Computed values

r²SCAN gives Pb3V2O8 (#14) a calculated energy gap of 3.23 eV.
HSE gives BaBiVO5 (#2) a calculated energy gap of 4.15 eV.
HSE gives BaAu5In (I-4m2) a calculated energy gap of 0.00 eV.
HSE predicts that C12H10Br2 (#15) has a calculated energy gap of 3.69 eV.
HSE predicts that Mn3In2F8 (#12) has a calculated energy gap of 3.72 eV.
HSE predicts that Ta3SiTe6 (#62) has a calculated energy gap of 0.00 eV.
r²SCAN gives Cu2MnSiS4 (I-42m) a calculated energy gap of 1.65 eV.
r²SCAN predicts that AgTa3O8 (P21/c) has a calculated energy gap of 2.62 eV.